Simulation summary

crystal & case & theory & remark & result \\
\hline
H-covered Si(001)-2×1, strained by −1.5% in its plane & reaction SiH4(g) + H* → SiH3* + H2(g) (exchange with a surface group; the molecule's Si atom gives one of its own H atoms to the leaving group, and takes the surface's) at a surface Si atom, 2.29 nm² cell & transition-state theory on ωB97M-V//r2SCAN+rVV10 & not checked against measurements & decadic logarithm of the rate per available site in 1/s, from the gas phase over the barrier, at 1 Torr and 400 °C -11.9; decadic logarithm of the rate per available site in 1/s, from the gas phase over the barrier, at 1 Torr and 600 °C -7.8; decadic logarithm of the rate per available site in 1/s, from the gas phase over the barrier, at 1 Torr and 800 °C -5.2; decadic logarithm of the rate per available site in 1/s, from the gas phase over the barrier, at 1 Torr and 1000 °C -3.4; log10 of the surface reaction rate constant in s⁻¹, starting from the adsorbed state, at 400 °C -4.7 \\
α-cristobalite SiO2(101) with 4.9 Si-H per nm² & etch step (*O)3SiH + HF(g) → (*O)3SiF + H2(g) (HF replacing H), in-plane cell area of 1.63 nm² & transition-state theory on rev-vdW-DF2//r2SCAN+rVV10 & r2SCAN+rVV10 missed its lab check on barriers & log base 10 of the number of barrier crossings per second per open site from the gas at 25 °C and 1 Torr -16.6; log base 10 of the number of barrier crossings per second per open site from the gas at 250 °C and 1 Torr -8.2; log base 10 of the number of barrier crossings per second per open site from the gas at 600 °C and 1 Torr -3.7; log10 k (k in s⁻¹, reaction from the adsorbed state, 25 °C) -11.5; log10 k (k in s⁻¹, reaction from the adsorbed state, 250 °C) -1.3; log10 k (k in s⁻¹, reaction from the adsorbed state, 600 °C) 4.0 \\
otherwise H-terminated Ge(001)-(2×1) & reaction H2Se(g) → SeH* + H* (dissociative adsorption) at the two atoms of one dimer (bare Ge and bare Ge), surface supercell of 2.56 nm² & transition-state theory on RPBE//r2SCAN+rVV10 & r2SCAN+rVV10 missed its lab check on barriers & decadic logarithm of the rate per available site in 1/s, from the gas phase over the barrier, at 1 Torr and 500 °C 2.3; log10 of the surface reaction rate constant in s⁻¹, starting from the adsorbed state, at 300 °C 10.9; log10 of the surface reaction rate constant in s⁻¹, starting from the adsorbed state, at 400 °C 11.0; log10 of the surface reaction rate constant in s⁻¹, starting from the adsorbed state, at 500 °C 11.1 \\
2×1-reconstructed Si$_{0.5}$Ge$_{0.5}$(100) surface, one Cl per dimer atom & etch step Cl2(g) → 2 Cl (together on the site's own Si), with the surface's Ge-Si (the named bond) and Si-Cl parted (the first reaction of Cl2 near the Si-Ge back bond of (*Ge)(*Si)SiCl2; once the site has reacted with 1 Cl2), cell area 1.22 nm² & transition-state theory on rev-vdW-DF2//r2SCAN+rVV10 & r2SCAN+rVV10 missed its lab check on barriers; a higher saddle may lie on the way; another bond may react more easily; includes the strain of a crowded layer; one random arrangement of the alloy & log10 of the rate in s⁻¹ at which a free site reacts over the barrier with the gas at 1 Torr, 25 °C -5.9; log10 of the rate in s⁻¹ at which a free site reacts over the barrier with the gas at 1 Torr, 250 °C -2.3; log10 of the rate in s⁻¹ at which a free site reacts over the barrier with the gas at 1 Torr, 600 °C -0.3; log10 of the surface reaction rate constant in s⁻¹ at 25 °C, from the adsorbed state 0.8; log10 of the surface reaction rate constant in s⁻¹ at 250 °C, from the adsorbed state 5.4 \\
amorphous Si3N4 with 4.3 NH2 and 4.3 NH per nm² & etch step (*N)2(*NH)Si(NH2) + HF(g) → (*N)2(*NH)SiF + NH3(g) (HF replacing NH2, with a neighbouring group of the surface as the proton's relay), at the Si that starts bonded to N at 1.71, N at 1.71, N at 1.81 and N at 1.85 Å, whose 1.71 Å bond breaks, 1.16 nm² cell & transition-state theory on RPBE//r2SCAN+rVV10 & r2SCAN+rVV10 missed its lab check on barriers; its edge-sharing tetrahedra may be unusually reactive; one patch of a glass that a learned potential made; one site of one small amorphous model; other bonds change too; the surface is metastable, as it has a lower form & log base 10 of the number of barrier crossings per second per open site from the gas at 25 °C and 1 Torr -11.2; log base 10 of the number of barrier crossings per second per open site from the gas at 250 °C and 1 Torr -5.8; log base 10 of the number of barrier crossings per second per open site from the gas at 600 °C and 1 Torr -2.9 \\